Computed values

According to r²SCAN, tetragonal Li1 P1 Se4 Zn1 (space group No. 82) has an orientationally averaged effective hole mass (harmonic average) of 0.804 m0.
At the r²SCAN level, monoclinic Bi1 In1 S3 (space group No. 11) (+1.6% biaxial strain in the (010) plane) shows an a of 6.712 Å, a unit cell dimension b of 3.869 Å, a theoretical density of 5.269 g/cm^3, a nearest-neighbor distance averaged over all atoms of 2.649 Å, a shortest In–neighbor distance in the first coordination shell of 2.615 Å and a longest In bond length in the first coordination shell of 2.693 Å.
At the GGA-PBEsol level, zinc-blende GaSb (space group F-43m) (+3.6% shear strain between [001] and [110]) shows a lowest zone-center optical phonon frequency (negative if imaginary) of 216.3 cm^-1.
At the PET-OMAD-S (machine-learned potential) level, monoclinic As1 Ga2 Lu2 P2 Sb1 (space group No. 3) (remark: without LO-TO splitting) shows a highest optical phonon frequency at Γ of 354 cm^-1.
According to r²SCAN+SOC, trigonal Hf1 N6 Ti5 (space group No. 164) has an electronic density of states near the Fermi level (within about 0.4 eV) of 0.388 states/eV per atom.
At the r²SCAN+D4 level, orthorhombic Al1 Ga2 In1 Sb4 (space group No. 38) shows a theoretical bandgap energy of 0.47 eV.
At the r²SCAN level, monoclinic As1 Ba2 Br2 Sb1 Sr2 (space group No. 10) (remark: doubtful) shows an average ε_∞ of 5.451 and a static refractive index n(0) averaged over directions of 2.335.
At the HSE level, rhombohedral Cd1 Mg1 Se2 (space group No. 160) (-2.4% uniaxial strain along [0001]) shows a theoretical bandgap energy of 2.34 eV.
At the PBEsol+DMFT level, trigonal La1 Mg1 Ni2 Si2 (space group No. 164) shows a maximum PM-phase persistent d-shell moment of 0.055 Bohr magnetons, a maximum equal-time d-shell moment of 0.957 Bohr magnetons and a QP mass enhancement of 1.120.
At the GGA-PBEsol level, cubic Ca1 La1 Pt4 (space group No. 216) shows a formation energy from the elements of -1.02 eV/atom.
At the r²SCAN level, cubic Hg1 Mg3 Te4 (space group No. 215) shows a largest normal-mode wavenumber at the simulation cell's Brillouin-zone center of 266.0 cm^-1.
At the SevenNet-0 (machine-learned potential) level, Hf2AlN (space group R-3m) (remark: without LO-TO splitting) shows a highest optical phonon frequency at Γ of 417 cm^-1.
At the HSE level, Ga2AlAs3 (space group P3m1) (+3.6% biaxial strain in the (0001) plane, other dimensions held) shows a theoretical lowest direct band-gap energy E_dir of 0.927 eV, a strain energy per atom of 31.66 meV per atom and a mean in-plane stress (negative in compression) of 5.654 GPa.
At the GGA-PBEsol level, cubic Al2 O1 Sc6 (space group No. 225) shows a formation energy from the elements of -0.95 eV/atom.
According to GGA-PBEsol, tetragonal Be1 Te2 Zn1 (space group No. 115) (-1.6% uniaxial strain along [110]) has a strain energy per atom of 1.071 meV per atom and a uniaxial normal stress (compression negative) of -0.869 GPa.
At the GGA-PBEsol level, rhombohedral Cl6 K3 Sc1 (space group No. 148) (+2.4% uniaxial strain along [0001], other dimensions held) shows a theoretical lowest direct band-gap energy E_dir of 4.260 eV.
At the HSE06+D3(BJ) level, TiMo3S6Te2 (space group P3m1) (+1.5% biaxial strain in the (0001) plane) shows an electronic density of states near the Fermi level (within about 0.4 eV) of 0.123 states/eV per atom, a strain energy per atom of 6.681 meV per atom and a mean in-plane stress (negative in compression) of 3.753 GPa.
According to HSE, LiLaS2 (space group R-3m) has a cell volume per atom of 23.0 Å3/atom.
At the HSE06+D3(BJ) level, rhombohedral Ge1 Sb1 Te3 (space group No. 148) shows a formation energy from the elements of -0.09 eV/atom.
At the GGA-PBEsol level, tetragonal Br8 Hf1 Th1 (space group No. 119) shows a lowest zone-center optical phonon frequency (negative if imaginary) of 15.76 cm^-1, an average ε_∞ of 5.165, a static refractive index n(0) averaged over directions of 2.273 and a linear birefringence (e-ray index minus o-ray index) of -0.151.
At the r²SCAN+SOC level, Ru3Si (space group P4/mmm) shows an electronic density of states near the Fermi level (within about 0.2 eV) of 0.607 states/eV per atom.
According to GGA-PBEsol, SrAl2GaGe (space group Imm2) (remark: without LO-TO splitting) has a highest optical phonon frequency at Γ of 326 cm^-1.
At the GGA-PBEsol level, La3Y3In3Mg2Al (space group Imm2) (remark: without LO-TO splitting) shows a highest optical phonon frequency at Γ of 224 cm^-1.
According to GGA-PBEsol, rhombohedral Cd1 Mg3 O4 (space group No. 160) has a cell volume per atom of 12.9 Å3/atom.